{"formula": "amorphous In-Ga-Zn oxide (In:Ga:Zn = 1:1:2)", "case": "O atom (bonded to 1 In and 2 Zn; to 2 In and 2 Zn without the defect; 3.56 Å from the defect) at an O vacancy holding one H (charge -1; as H on metal; the missing O was bonded to 2 In and 2 Zn; nearest metals Zn at 1.7 Å, Zn at 2.0 Å, In at 2.1 Å, In at 2.1 Å and In at 3.1 Å)", "xc": "LAK on r2SCAN geometries", "remark": "such values missed their lab check; a learned potential made the glass; it may ionize in a larger cell; metals trap two of the electrons, and in HSE06 such forms are almost never as stable as charge +1", "¹⁷O quadrupole coupling constant (C_Q) [MHz]": -3.65}
{"formula": "In-Ga-Zn oxide (amorphous, 1:3:2 metal atomic ratio)", "case": "O atom (bonded to 1 In, 1 Ga and 2 Zn; 2.79 Å from the defect) at an O vacancy with one H 2.1 Å away (charge -1; as H on metal; the missing O was bonded to 1 In, 1 Ga and 1 Zn; the metals nearest to the vacant site are Zn at 1.5 Å, Ga at 1.6 Å, In at 2.4 Å, Ga at 3.1 Å and Zn at 3.3 Å)", "xc": "HSE06 on r2SCAN geometries", "remark": "such values missed their lab check; a learned potential made the glass; the structure isn't a minimum in HSE06; metals trap two of the electrons, and in HSE06 such forms are almost never as stable as charge +1", "¹⁷O quadrupole coupling constant (C_Q) [MHz]": 1.57}
{"formula": "In-Ga-Zn oxide (amorphous, 1:2:1 metal atomic ratio)", "case": "O atom (bonded to 2 Ga and 1 Zn; 3.58 Å from the defect) at interstitial H (charge +1; as a hydroxyl; nearest metals Zn at 2.3 Å, In at 2.4 Å, Ga at 2.6 Å, In at 2.6 Å and Ga at 2.8 Å)", "xc": "r2SCAN meta-GGA", "remark": "such values missed their lab check; a learned potential made the glass", "¹⁷O quadrupole coupling constant (C_Q) [MHz]": 5.87, "quadrupolar asymmetry parameter ηQ": 0.80}
{"formula": "amorphous Ga-Zn-O with Ga:Zn = 5:1", "case": "O atom (bonded to 2 Ga and 1 Zn; 3.06 Å from the defect) at an O vacancy with one H 2.2 Å away (charge -1; as H on metal; the missing O was bonded to 2 Ga and 1 Zn; the metals nearest to the vacant site are Ga at 1.6 Å, Ga at 1.7 Å, Zn at 2.4 Å, Ga at 3.0 Å and Ga at 3.1 Å)", "xc": "HSE06 on r2SCAN geometries", "remark": "such values missed their lab check; a learned potential made the glass; metals trap two of the electrons", "¹⁷O quadrupole coupling constant (C_Q) [MHz]": 6.45}
{"formula": "amorphous In-Ga-Zn oxide (In:Ga:Zn = 2:1:3)", "case": "O atom (bonded to 1 In and 2 Zn; 2.78 Å from the defect) at an O vacancy (charge +2; the missing O was bonded to 2 Ga and 2 Zn; nearest metals Ga at 2.1 Å, Zn at 2.2 Å, Zn at 2.4 Å, Ga at 2.4 Å and Zn at 3.2 Å)", "xc": "LAK on r2SCAN geometries", "remark": "such values missed their lab check; a learned potential made the glass", "¹⁷O quadrupole coupling constant (C_Q) [MHz]": 4.59}
{"formula": "In-Ga-Zn oxide (amorphous, 10:1:1 metal atomic ratio)", "case": "O atom (bonded to 4 In; 2.70 Å from the defect) at interstitial H (charge -1; as H on metal; nearest metals In at 1.8 Å, In at 2.6 Å, In at 2.9 Å, In at 3.0 Å and In at 3.1 Å)", "xc": "r2SCAN meta-GGA", "remark": "such values missed their lab check; a learned potential made the glass; the structure isn't a minimum in HSE06; usually not the lowest form at this charge", "¹⁷O quadrupole coupling constant (C_Q) [MHz]": 1.11, "quadrupolar asymmetry parameter ηQ": 0.78}
{"formula": "amorphous In-Ga-O with In:Ga = 1:2", "case": "O atom (bonded to 1 In and 2 Ga; 3.22 Å from the defect) at interstitial H (charge -1; as a hydroxyl; nearest metals Ga at 2.5 Å, Ga at 2.6 Å, In at 2.7 Å, In at 3.2 Å and Ga at 3.2 Å)", "xc": "LAK on r2SCAN geometries", "remark": "such values missed their lab check; a learned potential made the glass; metals trap two of the electrons, and in HSE06 such forms are almost never as stable as charge +1", "¹⁷O quadrupole coupling constant (C_Q) [MHz]": 4.52}
{"formula": "In-Ga-Zn oxide (amorphous, 4:1:1 metal atomic ratio)", "case": "O atom (bonded to 2 In and 1 Ga; to 3 In and 1 Ga without the defect; 3.33 Å from the defect) at an O vacancy with one H 4.1 Å away (charge -1; as H on metal; the missing O was bonded to 3 In and 1 Ga; the metals nearest to the vacant site are In at 1.6 Å, In at 1.7 Å, In at 2.5 Å, In at 3.3 Å and In at 3.4 Å)", "xc": "LAK on r2SCAN geometries", "remark": "such values missed their lab check; a learned potential made the glass; it may ionize in a larger cell; metals trap two of the electrons, and in HSE06 such forms are almost never as stable as charge +1", "¹⁷O quadrupole coupling constant (C_Q) [MHz]": -2.78}
{"formula": "amorphous In-Ga-Zn oxide (In:Ga:Zn = 1:3:6)", "case": "O atom (bonded to 1 Ga and 2 Zn; 1.56 Å from the defect) at interstitial H (charge -1; as a hydroxyl; nearest metals Zn at 2.3 Å, Zn at 2.4 Å, Ga at 2.6 Å, Zn at 2.6 Å and In at 3.0 Å)", "xc": "LAK on r2SCAN geometries", "remark": "such values missed their lab check; a learned potential made the glass; metals trap two of the electrons, and in HSE06 such forms are almost never as stable as charge +1; includes a lasting rearrangement of the glass", "¹⁷O quadrupole coupling constant (C_Q) [MHz]": 3.48}
{"formula": "In-Ga-Zn oxide (amorphous, 2:3:1 metal atomic ratio)", "case": "O atom (bonded to 2 In, 1 Ga and 1 Zn; 3.33 Å from the defect) at an O vacancy holding one H (charge -1; as H on metal; the missing O was bonded to 1 In and 2 Ga; nearest metals In at 1.8 Å, Ga at 1.8 Å, Ga at 2.4 Å, Zn at 2.8 Å and In at 2.9 Å)", "xc": "HSE06 on r2SCAN geometries", "remark": "such values missed their lab check; a learned potential made the glass; metals trap two of the electrons, and in HSE06 such forms are almost never as stable as charge +1", "¹⁷O quadrupole coupling constant (C_Q) [MHz]": -2.93}
{"formula": "amorphous In-Ga-Zn oxide (In:Ga:Zn = 3:2:1)", "case": "O atom (bonded to 3 In; 2.59 Å from the defect) at interstitial H (charge -1; as H on metal; nearest metals In at 1.9 Å, In at 1.9 Å, Zn at 2.3 Å, In at 2.7 Å and Ga at 3.3 Å)", "xc": "LAK on r2SCAN geometries", "remark": "such values missed their lab check; a learned potential made the glass; usually not the lowest form at this charge", "¹⁷O quadrupole coupling constant (C_Q) [MHz]": 5.16}
{"formula": "In-Ga-Zn oxide (amorphous, 1:4:1 metal atomic ratio)", "case": "O atom (bonded to 2 Ga and 1 Zn; 3.74 Å from the defect) at interstitial H (charge -1; as a hydroxyl; nearest metals Ga at 2.4 Å, Zn at 2.5 Å, Ga at 2.8 Å, In at 2.8 Å and Zn at 3.0 Å)", "xc": "LAK on r2SCAN geometries", "remark": "such values missed their lab check; a learned potential made the glass; metals trap two of the electrons, and in HSE06 such forms are almost never as stable as charge +1", "¹⁷O quadrupole coupling constant (C_Q) [MHz]": 4.32}